With scalar-relativistic MP2, we obtain for a neutral Al atom interacting with a neutral Sc atom in vacuum (lowest electronic state found, unrestricted calculation) (remark: unlike r2SCAN's) an excess of α over β electrons at an interatomic distance of 1.1 Å of 0.00, an excess of α over β electrons at an interatomic distance of 1.8 Å of 0.00 and an excess of α over β electrons at an interatomic distance of 2 Å of 4.
Calculations on neutral loss of CH₂ on electron ionization of gaseous C₂H₅ (products: CH₃⁺ + CH₂ + 2 e⁻) (parent molecule: ethyl radical) with r2SCAN-D4//ωB97X-D3(BJ) (remark: not checked against measurements) yield a minimum energy thermochemically required for the reaction at 0 K of 14.18 eV.
Calculations on gaseous Ir(EtCp)(C2H4)⁺ (doublet, cation of: (ethylcyclopentadienyl)(ethylene)iridium) with ωB97X-D3(BJ) yield a ZPE of 5.340 eV.
With PBEsol on HSE06 geometries, we obtain for the V_Ge–V_O center in argutite (GeO₂) (charge -1, spin 1/2, about Cs symmetry, nucleus: O with 2 Ge at 1.78 Å, 2.78 Å from the atom with the most spin, mean of 2 alike) an isotropic hyperfine parameter a for ¹⁷O of -7.42 MHz, an A_dip(¹⁷O) (A∥ = A_iso + 2A_dip) of -9.67 MHz and a Voronoi spin population of the atom of 0.063 electrons.